Computed values

compound & space group & case & method & remark & result \\
\hline
C & - & 2D sheet, +0.5% biaxial strain in its plane & DFT-HSE06 & doubtful: it includes the strain energy of another functional's geometry & energy relative to the unstrained cell 2.970 meV/atom \\
trigonal GeSi$_3$ & P3m1, #156 & -3% biaxial strain in the (0001) plane & GFN1-xTB (tight binding) & - & energy relative to the unstrained cell 24.09 meV/atom; mean in-plane stress, positive in tension -5.925 GPa \\